hybrid DFT (HSE06) predicts that TmWO4Br (P-1) has an electronic dielectric constant of 3.50, a RI of 1.87, a Δn of 0.080, a below-bandgap Fresnel reflectance of 0.092 and an electronic polarisability of 13.2 Å³ per formula unit.
hybrid DFT (HSE06) gives CaBaTe4 (P4/nbm) an electronic dielectric constant of 8.17, a RI of 2.86, a Δn of 0.661, a below-bandgap Fresnel reflectance of 0.232 and an electronic polarisability of 34.9 Å³ per formula unit.
DFT (r2SCAN) predicts that NaGaO2 (Pna21) has a mean longitudinal optical phonon energy of 67 meV.
DFT (r2SCAN) gives AuSm3O6 (P-1) (remark: has imaginary modes) a most imaginary phonon frequency of -31 cm-1, a maximum phonon wavenumber of 670 cm-1 and an ωLO,max at Γ of 670 cm-1.